crystal & case & functional & remark & result \\
\hline
cluster of 5 In atoms on the clean rutile TiO$_{2}$(110) surface & lowest flat-lying form & r2SCAN+rVV10 & depends on the slab's thickness & shortest In-In distance in the cluster 3.16 Å; shortest adsorbate–O(surface) distance 2.31 Å; Q$_{Bader}$ of the cluster 3.72 e; cluster net spin magnetic moment from Hirshfeld analysis 0.0 Bohr magnetons; energy to detach the cluster from the support with its shape held frozen (positive if bound) 8.04 eV \\
In_3/β-Mo$_{2}$N(001) (bare surface) & lowest flat-lying form & GGA-PBEsol & - & shortest In-In distance in the cluster 3.19 Å; shortest adsorbate–N(surface) distance 2.34 Å; Q$_{Bader}$ of the cluster 0.05 e; cluster net spin magnetic moment from Hirshfeld analysis 0.0 Bohr magnetons; energy to detach the cluster from the support with its shape held frozen (positive if bound) 6.70 eV \\
cluster of 4 indium atoms on hydroxylated monoclinic HfO$_{2}$(-111) with 2.3 terminal OH per nm² and 2.3 bridging OH per nm² & lowest flat-lying form & r2SCAN+rVV10 & - & shortest In-In distance in the cluster 2.85 Å; shortest adsorbate–O(surface) distance 2.43 Å; Q$_{Bader}$ of the cluster 0.72 e; cluster net spin magnetic moment from Hirshfeld analysis 0.0 Bohr magnetons; energy to detach the cluster from the support with its shape held frozen (positive if bound) 3.08 eV \\
a 4-atom In cluster on bare NiAl(110) & lowest heaped or upright form & r2SCAN+rVV10 & - & shortest In-In distance in the cluster 3.05 Å; shortest adsorbate–Ni(surface) distance 2.53 Å; Q$_{Bader}$ of the cluster 0.62 e; cluster net spin magnetic moment from Hirshfeld analysis 0.0 Bohr magnetons; energy to detach the cluster from the support with its shape held frozen (positive if bound) 6.66 eV \\
a 3-atom In cluster on θ-TaN(0001), with a full layer of NH in the places of the next N & lowest heaped or upright form & GGA-PBEsol & an idealized termination & shortest In-In distance in the cluster 3.05 Å; shortest adsorbate–N(surface) distance 2.24 Å; Q$_{Bader}$ of the cluster 1.46 e; cluster net spin magnetic moment from Hirshfeld analysis 0.2 Bohr magnetons; energy to detach the cluster from the support with its shape held frozen (positive if bound) 2.01 eV \\
In_6/1T-SnS$_{2}$ (monolayer) & lowest flat-lying form & r2SCAN+rVV10 & - & shortest In-In distance in the cluster 3.47 Å; shortest adsorbate–S(surface) distance 2.74 Å; Q$_{Bader}$ of the cluster 3.63 e; cluster net spin magnetic moment from Hirshfeld analysis 0.0 Bohr magnetons; energy to detach the cluster from the support with its shape held frozen (positive if bound) 7.28 eV \\